Calculated properties

| formula | symmetry | system | method | remark | result |
|---|---|---|---|---|---|
| Sc₂ZrPd | P4/mmm | +0.5% equibiaxial strain in (001) | optB86b-vdW | - | mean Fermi velocity 2.943 10⁵ m/s |
| TaNbN2 | P-3m1 | +1.5% biaxial strain in the (11-20) plane, other dimensions held | optB88-vdW | doubtful | mean Fermi velocity 4.090 10⁵ m/s |
| PdCu | Pmmn | - | r²SCAN+rVV10 | - | mean Fermi velocity 4.444 10⁵ m/s |
| B11 TiAg | - | +0.8% [110] uniaxial strain | HSE06 | doubtful | mean Fermi velocity 5.419 10⁵ m/s |
| Pd₃Cd | Pm3̄m | - | LDA | doubtful | mean Fermi velocity 3.486 10⁵ m/s |
| NiAs-type ZrTe | - | - | rMS-RPBEl | doubtful | mean Fermi velocity 3.698 10⁵ m/s |
| Ti₃Sn | Pm3̄m | - | LDA (VWN) | doubtful | mean Fermi velocity 1.953 10⁵ m/s |
| AgInSeTe | R3m | +1.2% biaxial strain in the (0001) plane | r2SCAN | doubtful | mean Fermi velocity 3.282 10⁵ m/s |
| PdBiSn | R3m | - | MS-PBEl | doubtful | mean Fermi velocity 8.126 10⁵ m/s |
| WCo2Ni | P4/mmm | -1.2% uniaxial strain along [001] | BLYP | - | mean Fermi velocity 2.381 10⁵ m/s |
| AuSnSb | F4̄3m | - | r²SCAN+D3(BJ) | - | mean Fermi velocity 6.513 10⁵ m/s |
| AgInSTe | R3m | - | TASK | doubtful | mean Fermi velocity 2.814 10⁵ m/s |
| Rh2CuAl | P2/m | - | LDA | doubtful | mean Fermi velocity 4.092 10⁵ m/s |
| Ag₂AuSn | P3m1 | lattice parameters set to Ag₂CuSn values | LAK | doubtful | mean Fermi velocity 9.683 10⁵ m/s |
| PtPdCdIn | Pmmm | - | WC | doubtful | mean Fermi velocity 7.616 10⁵ m/s |
| anti-CdI2-type Ta₂C | - | - | HSE06 | doubtful | mean Fermi velocity 6.109 10⁵ m/s |
| ZrIr₂Co | P4/mmm | -3.6% biaxial (100) strain at constant perpendicular cell length | LDA | - | mean Fermi velocity 4.255 10⁵ m/s; energy relative to the unstrained cell 81.16 meV/atom; mean in-plane stress, positive in tension -28.57 GPa |
| PtGe | P63/mmc | on the lattice of NiGe | MS2 | doubtful | mean Fermi velocity 11.50 10⁵ m/s |
| YbIn | Pm3̄m | - | HSE06 | - | mean Fermi velocity 9.622 10⁵ m/s |
| Nb₂MoRu | P4/mmm | lattice parameters set to Nb₂MoCo values | SCAN+rVV10 | doubtful | mean Fermi velocity 3.886 10⁵ m/s |
| LaGa₂Sb | P4/mmm | - | r2SCAN | doubtful | mean Fermi velocity 6.515 10⁵ m/s |
| MgInSnPb | P4mm | - | BLYP | doubtful | mean Fermi velocity 9.019 10⁵ m/s |
| Bi₂PS | R3̄m | lattice parameters set to Bi₂AsS values | SCAN | - | mean Fermi velocity 8.171 10⁵ m/s |
| MgSc₂Fe | P4/mmm | +1% equibiaxial strain in (001) | AM05 | doubtful | mean Fermi velocity 3.176 10⁵ m/s |
| Te₂Se | P3̄m1 | - | r²SCAN+D3(BJ) | - | mean Fermi velocity 6.168 10⁵ m/s; energy relative to the P63mc structure 25.59 meV/atom |
| HfNb₂In | P4/mmm | - | HSE06 | doubtful | mean Fermi velocity 4.080 10⁵ m/s |
| B2 IrAl | - | +3% [110] uniaxial strain | SCAN | - | mean Fermi velocity 3.593 10⁵ m/s; energy relative to the unstrained cell 12.63 meV/atom; uniaxial stress, positive in tension 10.80 GPa |
| BaLa₂Ir | R3̄m | - | HSE06 | doubtful | mean Fermi velocity 3.535 10⁵ m/s |
| Ca₂In | I4/mmm | - | HSE06 | - | mean Fermi velocity 7.013 10⁵ m/s |
| Nb₃Al | P4/mmm | - | HSE06 | doubtful | mean Fermi velocity 4.308 10⁵ m/s |
| InBi | P6̄m2 | - | LDA | - | mean Fermi velocity 9.349 10⁵ m/s |
| SnNiIn2 | P3m1 | - | rSCAN | doubtful | mean Fermi velocity 7.558 10⁵ m/s |